Computed values

magnesium yttrium nitride (MgY₂N) in P6₃/mmc, #194, Co substituting for Mg, substitution level 1/8 / DFT-PBEsol / density of states within about 0.4 eV of the Fermi energy 0.850 states/eV per atom / spin polarization around the Fermi energy -4.79 % / net spin magnetic moment per cell 0.695 μB / largest local magnetic moment (spin contribution) 1.154 μB
Co-Pd-Ni compound Co₂PdNi₂ in R-3m, #166, (10-11) slab, 4.4-Å-thick slab / EAM (force field) / surface energy γ 1.94 J m⁻²